[r2SCAN meta-GGA] FeScF6 (space group Fm-3m): bulk modulus B = 106 GPa
[r2SCAN meta-GGA] YCo2Ru2B4 (space group Pmmn): magnetic moment per atom = 0.1 μB/atom
[r²SCAN+rVV10] Fe2VS4 (space group Fdd2): ρ = 4.19 g/cm³, cohesive energy (E_coh) = 4.63 eV atom⁻¹, electronic density of states at the Fermi level N(E_F) = 0.255 per eV per atom
[r2SCAN meta-GGA] NaH2SO4(HSO4) (space group P1): high-frequency dielectric constant ε_∞ (r2SCAN) = 2.13
[HSE06+D3] TlAsO2 (space group C2/c): magnetic moment per atom = 0.0 μB/atom
[DFT (PBE)] Rb2MoF6 (space group I4/mmm): magnetic moment per atom = 0.0 μB/atom
[r2SCAN meta-GGA] MAX-phase V2GaC: magnetic moment per atom = 0.0 μB/atom
[DD-r²SCANH with spin-orbit coupling] K2HgO2 (space group I4/mmm): smallest vertical gap relative to the band gap E_g, both from DD-r2SCANH = 0.33 eV
[r²SCAN+rVV10] KNaTeO3·3H2O (space group P31c): ρ = 3.06 g/cm³, E_compound − E_competing phases = -18 meV per atom, cohesive energy (E_coh) = 3.71 eV atom⁻¹
[DFT (PBE)] CsBF4 (space group P4/nmm): calculated band gap E_g = 7.4 eV
[r²SCAN+rVV10] Ca(OH)2·H2O (space group Pm): ρ = 2.25 g/cm³, E_compound − E_competing phases = 25 meV per atom, cohesive energy (E_coh) = 4.17 eV atom⁻¹
[r²SCAN+U] CdNiF4 (space group P21/c): formation energy from the elements = -2.4 eV atom⁻¹
[DFT (PBEsol)] Ti3HgN (space group Pm-3m): V/N = 14 Å3/atom
[r²SCAN+U] CrGeO4 (space group I4_1/a): highest magnetic moment on any atom = 1.82 μB, spontaneous magnetization = 0.41 T, energy advantage of parallel spin alignment over the best alternative arrangement = 35.4 meV per magnetic atom
[r²SCANh] KRuO3 (space group P6_3/mmc): V/N = 15 Å3/atom
[r2SCAN meta-GGA] RbBr5 (space group P4/nbm): formation energy from the elements = -0.7 eV atom⁻¹